α-cristobalite SiO₂(101) surface with 4.9 single silanol groups per nm², band of the rock of CH3 bonded to Si (mixed with the antisymmetric Si-C stretch of CH3 bonded to Si; the 3rd highest in wavenumber of 3 such; 2 modes per cell) at the reacting site before the step O-SiMe3* + ZrCl4 → O-ZrCl3* + SiMe3Cl (earlier: SiMe3(NMe2) binds at O-H and loses NMe2 as HNMe2), 1.6 nm² cell by GGA-PBEsol (remark: such values missed their lab check in r2SCAN+rVV10; less sure, as it couples to atoms that were held) → harmonic freq. (intensity-weighted avg.) 641 1/cm